{"compound": "ordered WS0.5Se1.5", "space_group": "P3m1", "system": "uniaxially strained by +1.5% along [1-100]", "method": "r²SCAN+D3(BJ)", "mean transverse strain [%]": -0.265}
{"compound": "α-cristobalite silica", "system": "uniaxially strained by +1% along [110]", "method": "GGA-PBE", "mean transverse strain [%]": 0.067}
{"compound": "PdPtCo2Si2", "space_group": "P-4m2", "system": "uniaxially strained by +3% along [001]", "method": "GGA-PBE", "mean transverse strain [%]": -0.737}
{"compound": "MoYSe3", "space_group": "P3m1", "system": "uniaxially strained by +0.75% along [11-20]", "method": "PBE+D3(BJ)", "mean transverse strain [%]": -0.241}
{"compound": "GaInMg3O6", "space_group": "R3m", "system": "uniaxially strained by -4.5% along [0001]", "method": "GGA-PBEsol", "mean transverse strain [%]": 1.412}
{"compound": "NbTaLiAgO6", "space_group": "R3", "system": "uniaxially strained by +1% along [0001]", "method": "GGA-PBE", "mean transverse strain [%]": -0.252}
{"compound": "ordered MgS0.5Se0.5", "space_group": "P-4m2", "system": "uniaxially strained by -1.6% along [001]", "method": "GGA-PBEsol", "mean transverse strain [%]": 0.675}
{"compound": "Co8TiNb2Ta", "space_group": "P3m1", "system": "uniaxially strained by +1.5% along [0001]", "method": "GGA-PBE", "mean transverse strain [%]": -0.408}
{"compound": "NbTiSr2O6", "space_group": "P4/mmm", "system": "uniaxially strained by -2.4% along [001]", "method": "GGA-PBEsol", "mean transverse strain [%]": 0.508}
{"compound": "Sn3S5Se", "space_group": "P3m1", "system": "+3% uniaxial strain along [0001]", "method": "PBE+D3(BJ)", "mean transverse strain [%]": -0.231}
{"compound": "CoFeMn2V2Ti2", "space_group": "P4mm", "system": "uniaxially strained by -1% along [001]", "method": "GGA-PBEsol", "mean transverse strain [%]": 0.248}
{"compound": "NbSnTiS6", "space_group": "P3m1", "system": "uniaxially strained by +1% along [11-20]", "method": "PBE+D3(BJ)", "mean transverse strain [%]": -0.211}
{"compound": "GaIn2Sb3", "space_group": "P3m1", "system": "uniaxially strained by -1% along [0001]", "method": "GGA-PBEsol", "mean transverse strain [%]": 0.257}
{"compound": "Al5GaN6", "space_group": "P31m", "system": "-3% uniaxial strain along [0001]", "method": "GGA-PBEsol", "mean transverse strain [%]": 0.684}
{"compound": "MgCdSSe", "space_group": "P3m1", "system": "uniaxially strained by +1% along [1-100]", "method": "GGA-PBE", "mean transverse strain [%]": -0.339}
{"compound": "Bi3Te2Se", "space_group": "P3m1", "system": "uniaxially strained by -3% along [1-100]", "method": "PBE+D3(BJ)", "mean transverse strain [%]": 1.051}